crystal, symmetry, system, method, calculated band gap [eV]
MgMnW2O8, P2, up-up-down magnetic order, B1WC, 2.5